We ran r2SCAN+rVV10 on a shorted capacitor of wurtzite Al0.67Sc0.33N (0001) between Mo(110) electrodes (8 cation planes thick, ordered alloy with zigzag chains of the rarer cation, bcc Mo strained to fit the film, single domain, with Mg in place of all the outermost cations at its top interface, polarized toward the top interface) (remark: not checked against measurements; an interface reacted) and found that its polarisation along the film normal at mid-thickness as a proportion of its bulk value is 99 %.